BaP2TeO8 (C2/m) was studied in r2SCAN, where its B/G ratio equals 1.87, its longitudinal elastic wave velocity (vl) equals 4.77 km s⁻¹, its speed of sound (transverse waves) equals 2.66 km s⁻¹, its average sound velocity equals 2.96 km s⁻¹, its θ_Debye equals 358 K and its theoretical minimum κL equals 0.92 W/m·K.